Computed values

Q: What does r2SCAN+rVV10 give for the reaction [C5H9O2]* + Hf(NMe2)4 → NMe2* + [C5H9O2]Hf(NMe2)3* (Hf(NMe2)4 = tetrakis(dimethylamido)hafnium) at a full inhibitor layer of pivalic acid (bound by tBuCOOH → C5H9O2* + ½ H2; 3.8 per nm²), less one molecule per cell, on clean Ru(0001) surface (surface cell area 1.57 nm²)?
A: The atoms-in-molecules (AIM) charge of the reacting Ru atom at the transition state is 0.08 e, the atoms-in-molecules (AIM) charge of the reacting O atom at the transition state is -1.29 e, the atoms-in-molecules (AIM) charge of the reacting Hf atom at the transition state is 2.49 e and the atoms-in-molecules (AIM) charge of the reacting N atom at the transition state is -1.15 e.